First-principles data

low-density a-SiO₂, one H2O molecule, energetically preferred site in one glass model, centered 2.69 Å from the nearest atom of the unperturbed network, closest approach H–O at 2.11 Å by rev-vdW-DF2 on r2SCAN+rVV10 geometries (remark: not checked against measurements; the glass is a bond-switching model) -> solution energy (from the free gas, negative if bound) -0.35 eV